Simulation summary

CeZr₄S₈ (cerium zirconium sulfide) [R3̄m, no. 166] / r²SCAN / volume per atom: 23.7 A^3/atom
Ba6RhP2Cl3 [C2/m] / r2SCAN+rVV10 / ⟨V_Bader⟩(Ba): 29.5 Å3 / ⟨V_Bader⟩(Rh): 38.0 Å3 / ⟨V_Bader⟩(P): 41.6 Å3 / ⟨V_Bader⟩(Cl): 36.2 Å3
Ca-Mg-Pd compound CaMg₉Pd₃ [C2/m, no. 12] / r²SCAN / ΔHf: -0.37 eV atom⁻¹
Mg-In-Ga compound MgInGa₂ [Pmmn, no. 59] / r²SCAN / Bader partial charge averaged over Mg sites: 1.51 e / Bader partial charge averaged over In sites: 0.04 e / Bader partial charge averaged over Ga sites: -0.77 e